In the lab, unstrained HgSe (F-43m) shows a band gap of 0.0 eV (zero-gap material). GGA-PBEsol gives zinc-blende HgSe (space group F-43m, cubic) (-1.5% uniaxial strain along [111]) a calculated band-gap energy of 0.00 eV.
HSE gives Au<sub>2</sub>NiIn (space group I-4m2, tetragonal) (on the lattice of Au2AgIn) a calculated band-gap energy of 0.00 eV.
HSEsol+SOC predicts that InGa2BAs3P (space group Cm) has a calculated band-gap energy of 0.71 eV.
evGW0@r²SCAN predicts that PbCdBr<sub>2</sub>I<sub>2</sub> (space group C2/m, monoclinic) has a calculated band-gap energy of 4.17 eV.
MGGAC gives MgHgGe<sub>2</sub>As<sub>3</sub>P (space group P1, triclinic) a calculated band-gap energy of 1.43 eV.
In experiments on MoC (NaCl type, Fm-3m), the band gap is 0 eV (a metal, no gap). SCAN+rVV10 gives TiP-type MoC a calculated band-gap energy of 0.00 eV.
TASK predicts that Mg<sub>3</sub>Zn<sub>4</sub>O<sub>7</sub> (space group R3m, rhombohedral) (+3% biaxial strain in the (0001) plane, other dimensions held) has a calculated band-gap energy of 2.61 eV.
HSE gives Sn<sub>2</sub>SeTe (space group R-3m, rhombohedral) a calculated band-gap energy of 0.00 eV.